Computed values

Calculations on NbTa4HfC6 [P3m1] with PET-MAD-S 1.6 (machine-learned potential) (remark: without LO-TO splitting) yield a top zone-centre optical mode of 651 1/cm. With r²SCAN, we obtain for CsLuO2 [P63/mmc] (on the lattice of RbLuO2) (remark: without LO-TO splitting) a top zone-centre optical mode of 528 1/cm. Calculations on Sn2Se3 [P-3m1] with LDA yield an enthalpy of formation of -0.42 eV per atom. Calculations on ordered Ga0.25In0.75P0.25As0.75 [Cm] with HSE yield a calculated density of 5.282 g cm⁻³, a mean nearest-neighbour (NN) spacing of 2.520 Å, a cell length a of 13.95 Å, a cell length b of 4.205 Å, a c-axis lattice parameter of 7.286 Å and a β (conventional cell) of 99.85 degrees.